lead oxide (PbO2) (space group C2/m), at 12 GPa | r²SCAN | DOS near E_F (about ±0.2 eV): 0.166 states/eV per atom
Ga4GeAs2Se (space group I-42m) | r²SCAN | theoretical density: 5.182 g/cc | ⟨d_NN⟩: 2.443 Å | cell parameter a: 5.696 Å | c: 11.46 Å | average distance from the As site to its 4 nearest neighbors: 2.461 Å
BeCd2S2Se (space group Imm2) | PBEsol+D3(BJ) | formation enthalpy: -0.7 eV atom⁻¹
TaMo3C2N2 (space group P3m1) | PET-OMAD-S (machine-learned potential) | c44: 247.3 GPa | Poisson's ratio from the Hill-averaged bulk and shear moduli: 0.239 | v_L (polycrystal): 7.648 km/s | polycrystalline transverse sound velocity: 4.478 km/s | Debye temperature from elastic constants: 680.3 K